According to HSE06 hybrid DFT, AlN2Sc (space group P4/nmm, no. 129) (at 1.5 GPa) has a lowest zone-center optical phonon frequency (negative if imaginary) of 127.1 cm-1.